crystal  space group  system  method  result
magnesium germanium nitride (MgGeN2)  I-42d  -  r2SCAN meta-GGA  average volume per atom 11.7 A^3/atom
CsReO4  P21/c  -  PBE0  average volume per atom 23.8 A^3/atom
Sr3Sc2Ir2O12  P42/n  -  r2SCAN meta-GGA  average volume per atom 13.2 A^3/atom
CsRb5BaSi8O20  Pc  -  r2SCAN meta-GGA  K0 39 GPa
Mg5Sr  P6/mmm  -  r2SCAN meta-GGA  average volume per atom 27.9 A^3/atom
BaNb2Te4  Pbcm  temperature: 600, bands: hse06, carriers: holes, doping: 19  strained cells' stresses (r2SCAN)  P-wave modulus M as provided to AMSET 82 GPa
Nb2CaBaO6  Pmn21  -  r2SCAN meta-GGA  minimum plasma energy over polarizations 4.12 eV; ωp,mid/ωp,max (principal values) 0.98; flat-surface absorptance averaged over the solar spectrum 43 %; T_vis (daylight, 10 nm thick film) 95 %; −ε′/ε″ (633 nm) 1.55; reflectance at 633 nm 56 %
Ga4In2Er  Cmmm  -  r2SCAN meta-GGA  average volume per atom 21.3 A^3/atom
WO3  P6cc  temperature: 300  r2SCAN meta-GGA  lattice thermal conductivity along the most conductive direction at 300 K (BTE, r2SCAN) 8.74 W/m-K; average LTC at 300 K excluding isotope scattering, from r2SCAN Boltzmann transport calculations 4.45 W/m-K; τ_4ph⁻¹/τ_tot⁻¹ for heat-carrying modes (r2SCAN-BTE, T = 300 K) 8.2 %; Λ at κ_cum/κL = 0.5 (r2SCAN phonon BTE, 300 K) 14.2 nm; lattice contribution to the thermal conductivity along a at 300 K (Boltzmann transport, r2SCAN functional) 2.17 W/m-K; lattice contribution to the thermal conductivity along b at 300 K (Boltzmann transport, r2SCAN meta-GGA) 2.17 W/m-K
GaScSrBaO5  Cm  temperature: 300  Boltzmann equation in PET-MAD, on a structure that the potential relaxed and DFT didn't  mean phonon thermal conductivity κph at 300 K from the Peierls-Boltzmann equation with a learned interatomic potential 1.66 W/m-K; largest eigenvalue of the κl tensor at 300 K (MLIP + BTE) 1.83 W/m-K; lattice thermal conductivity along the least conductive direction at 300 K (BTE, machine-learned potential) 1.36 W/m-K; lattice thermal conductivity anisotropy ratio κ_max/κ_min at 300 K (BTE, machine-learned potential) 1.35; isotopically pure mean κL at 300 K (MLIP, BTE) 1.66 W/m-K; avg. phonon linewidth/frequency (300 K, BTE, ML potential) 4.59 %
Ti2TeO6  Pbcn  -  HSE06 hybrid DFT  magnetic moment 0.00 μB/atom
Li2AuSn  F-43m  (110) surface  r2SCAN meta-GGA  work function Φ 4.11 eV
GeSiTe3  P-3  temperature: 600, bands: hse06, carriers: electrons, doping: 19  AMSET without the carriers' screening of phonons (r2SCAN's bands fitted to HSE06's, with spin-orbit coupling)  Seebeck coefficient calculated with AMSET at 600 K and an electron concentration of 10¹⁹ cm⁻³ -334 uV/K; n-type PF_max at 600 K calculated with AMSET 28.3 μW/(cm K²); maximum n-type power factor along the best axis at 600 K (AMSET) 31.0 μW/(cm K²); best-to-worst-axis S²σ ratio at 600 K from AMSET, at the electron concentration that maximizes the best-axis S²σ 1.4; ZT at optimal n-type doping (T = 600 K, assumed κL) 0.99
RbIrTaO6  Imm2  -  r2SCAN meta-GGA  enthalpy of formation -1.90 eV/atom
Be2MgCl6  Pbcn  -  HSE06 hybrid DFT  calculated smallest direct band-gap energy Eg,dir 6.65 eV; density ρ 2.15 g/cm^3; energy relative to competing phases 83 meV atom⁻¹
LaCu7O12  Im-3  -  Boltzmann equation in r2SCAN+U  average frequency-normalised phonon broadening at 300 K from r2SCAN+U Boltzmann transport calculations 0.86 %